Computed values

crystal & space group & system & method & max. power factor/τ (T = 300 K) [×10¹⁰ W/(m K² s)] & max. power factor/τ (T = 600 K) [×10¹⁰ W/(m K² s)] & max. power factor/τ (T = 900 K) [×10¹⁰ W/(m K² s)] \\
\hline
BaCu2GeS4 & P3_121 & holes & r²SCAN + spin-orbit coupling & 4.6 & 10 & 14 \\